DFT results

Task: estimate the r²SCAN+rVV10 with HSE06 band edges result for the SnO/GaSe vdW heterojunction (remark: this method failed a lab check: barrier for holes).
Answer: hole barrier from the lower sheet into the upper -0.236 eV

Task: estimate the r²SCAN+rVV10 with HSE06 band edges result for the SnSe2/MoTe2 vdW heterojunction (remark: unreliable, as it has next to no gap; this method failed a lab check: barrier for holes).
Answer: hole barrier from the lower sheet into the upper 1.24 eV